We ran DFT-HSE06 on the Al_i defect in trigonal Te and found that its nearest-neighbour Al–Te distance, charge state -1 is 2.56 angstrom.